Computed values

When tetragonal ordered LaIr2As1.5P0.5 (P-4m2) is calculated with r2SCAN meta-GGA, the spectral reflectance R(λ) at 450 nm is 41 %, the spectral reflectance R(λ) at 550 nm is 46 %, the spectral reflectance R(λ) at 633 nm is 48 % and the spectral reflectance R(λ) at 650 nm is 47 %. We ran r2SCAN meta-GGA on Nb4VRu5 (P4/mmm) and found that its spectral reflectance R(λ) at 450 nm is 62 %, its spectral reflectance R(λ) at 550 nm is 59 %, its spectral reflectance R(λ) at 633 nm is 59 % and its spectral reflectance R(λ) at 650 nm is 59 %. When orthorhombic LaNi intermetallic (Cmcm) is calculated with r2SCAN meta-GGA, the spectral reflectance R(λ) at 450 nm is 53 %, the spectral reflectance R(λ) at 550 nm is 58 %, the spectral reflectance R(λ) at 633 nm is 59 % and the spectral reflectance R(λ) at 650 nm is 59 %. We ran r2SCAN meta-GGA on tetragonal strontium rhodium phosphide (SrRh2P4) (I4/mmm) and found that its spectral reflectance R(λ) at 450 nm is 38 %, its spectral reflectance R(λ) at 550 nm is 43 %, its spectral reflectance R(λ) at 633 nm is 41 % and its spectral reflectance R(λ) at 650 nm is 40 %. We ran r2SCAN meta-GGA on orthorhombic strontium zinc silicide (Sr4ZnSi3) (Pmm2) and found that its spectral reflectance R(λ) at 450 nm is 39 %, its spectral reflectance R(λ) at 550 nm is 40 %, its spectral reflectance R(λ) at 633 nm is 37 % and its spectral reflectance R(λ) at 650 nm is 37 %. We ran r2SCAN meta-GGA on Mg3Pt2In (Cmmm) and found that its spectral reflectance R(λ) at 450 nm is 58 %, its spectral reflectance R(λ) at 550 nm is 60 %, its spectral reflectance R(λ) at 633 nm is 65 % and its spectral reflectance R(λ) at 650 nm is 68 %. When orthorhombic LaPdAu2 intermetallic (Cmcm) is calculated with r2SCAN meta-GGA, the spectral reflectance R(λ) at 450 nm is 47 %, the spectral reflectance R(λ) at 550 nm is 46 %, the spectral reflectance R(λ) at 633 nm is 51 % and the spectral reflectance R(λ) at 650 nm is 51 %. When tetragonal VRuIr2 intermetallic (P4/mmm) is calculated with r2SCAN meta-GGA, the spectral reflectance R(λ) at 450 nm is 71 %, the spectral reflectance R(λ) at 550 nm is 67 %, the spectral reflectance R(λ) at 633 nm is 65 % and the spectral reflectance R(λ) at 650 nm is 65 %. We ran r2SCAN meta-GGA on tetragonal Sc2Ni2Pd intermetallic (P4/mbm) and found that its spectral reflectance R(λ) at 450 nm is 51 %, its spectral reflectance R(λ) at 550 nm is 59 %, its spectral reflectance R(λ) at 633 nm is 62 % and its spectral reflectance R(λ) at 650 nm is 62 %. When Sr2Tc2Si2C (C2/m) is calculated with r2SCAN meta-GGA, the spectral reflectance R(λ) at 450 nm is 40 %, the spectral reflectance R(λ) at 550 nm is 44 %, the spectral reflectance R(λ) at 633 nm is 44 % and the spectral reflectance R(λ) at 650 nm is 44 %. We ran r2SCAN meta-GGA on MgInGa4 (Immm) and found that its spectral reflectance R(λ) at 450 nm is 82 %, its spectral reflectance R(λ) at 550 nm is 77 %, its spectral reflectance R(λ) at 633 nm is 73 % and its spectral reflectance R(λ) at 650 nm is 72 %. When hexagonal CaLaAl intermetallic (P63/mmc) is calculated with r2SCAN meta-GGA, the spectral reflectance R(λ) at 450 nm is 55 %, the spectral reflectance R(λ) at 550 nm is 57 %, the spectral reflectance R(λ) at 633 nm is 56 % and the spectral reflectance R(λ) at 650 nm is 56 %. We ran r2SCAN meta-GGA on monoclinic Ag8Zn2In intermetallic (C2/m) and found that its spectral reflectance R(λ) at 450 nm is 67 %, its spectral reflectance R(λ) at 550 nm is 74 %, its spectral reflectance R(λ) at 633 nm is 86 % and its spectral reflectance R(λ) at 650 nm is 87 %. We ran r2SCAN meta-GGA on SrZn2Al (Pnma) and found that its spectral reflectance R(λ) at 450 nm is 56 %, its spectral reflectance R(λ) at 550 nm is 55 %, its spectral reflectance R(λ) at 633 nm is 56 % and its spectral reflectance R(λ) at 650 nm is 55 %. When tetragonal TcRh6Sn intermetallic (P4/mmm) is calculated with r2SCAN meta-GGA, the spectral reflectance R(λ) at 450 nm is 73 %, the spectral reflectance R(λ) at 550 nm is 72 %, the spectral reflectance R(λ) at 633 nm is 75 % and the spectral reflectance R(λ) at 650 nm is 75 %. When trigonal bismuth nickel telluride (BiNiTe) (P3m1) is calculated with r²SCAN+rVV10, the spectral reflectance R(λ) at 450 nm is 59 %, the spectral reflectance R(λ) at 550 nm is 64 %, the spectral reflectance R(λ) at 633 nm is 59 % and the spectral reflectance R(λ) at 650 nm is 59 %.